{"compound": "trigonal thallium nickel indium iodide (TlNiInI6)", "space_group": "P312", "method": "r²SCAN+U", "largest atomic moment [μB]": 1.56, "magnetisation [T]": 0.00, "lead of parallel spins over the best other order [meV per magnetic atom]": -2}